First-principles data

crystal, symmetry, case, functional, result
Co2ZnSn, Fm-3m, +1.6% biaxial strain in the (110) plane, PBEsol, magnetic moment per atom 0.1 Bohr magnetons per atom
La1 O4 Ta1, I41/amd, keeping the LaVO4 lattice, HSE06, calculated smallest valence-to-conduction band gap at the same k-point 6.608 eV